{"compound": "AgIn4AlSe8", "space_group": "P-42m", "system": "neutral H interstitial, 28-atom cell, from the pure elements", "method": "r²SCAN", "remark": "doubtful: the cell, or its vacuum, may be too small for this result", "defect formation energy [eV]": 1.2}
{"compound": "ordered Cd0.2Hg0.6Zn0.2S", "space_group": "Cm", "system": "neutral Hg-on-S antisite defect (site 1 of 5), 30-atom cell, chemical potentials of the pure elements", "method": "HSE06", "remark": "doubtful: it includes the strain energy of another functional's geometry", "defect formation energy [eV]": 4.4}
{"compound": "SrAuZnGa2 intermetallic", "space_group": "I-4m2", "system": "neutral missing Au atom, 25-atom cell, chemical potentials of the pure elements", "method": "HSE06", "remark": "doubtful: it includes the strain energy of another functional's geometry", "defect formation energy [eV]": 1.4}
{"compound": "MgCd2ZnSe4", "space_group": "P-42m", "system": "neutral Zn-on-Cd antisite, 32-atom cell, from the pure elements", "method": "r²SCAN+SOC", "remark": "doubtful: it includes the strain energy of another functional's geometry", "defect formation energy [eV]": -0.1}
{"compound": "In2Ga5P6As", "space_group": "P1", "system": "neutral P vacancy (site 1 of 6), 42-atom cell, from the pure elements", "method": "SCAN+rVV10", "remark": "doubtful: it includes the strain energy of another functional's geometry", "defect formation energy [eV]": 2.9}
{"compound": "ordered Hg0.375Zn0.625S0.625Se0.375", "space_group": "P3m1", "system": "neutral Se self-interstitial, 48-atom cell, chemical potentials of the pure elements", "method": "MS0", "remark": "doubtful: it includes the strain energy of another functional's geometry", "defect formation energy [eV]": 1.2}
{"compound": "La3Y2Sn3 intermetallic", "space_group": "P63/mcm", "system": "neutral Y self-interstitial, 32-atom cell, chemical potentials of the pure elements", "method": "rMS-RPBEl", "remark": "doubtful: it includes the strain energy of another functional's geometry", "defect formation energy [eV]": 1.5}
{"compound": "ordered Sr0.8Ca0.2Te", "space_group": "I4/mmm", "system": "neutral missing Te atom (next to 6 Sr), 30-atom cell, chemical potentials of the pure elements", "method": "r²SCAN", "defect formation energy [eV]": 4.7}